PBEsol+D3 predicts that AlAsGaP (space group Pm) (remark: doubtful: it includes the strain energy of another functional's geometry) has an alloy formation enthalpy from the Pmn21 parent compounds GaAlAs2 and GaAlP2 of 10.32 meV/atom.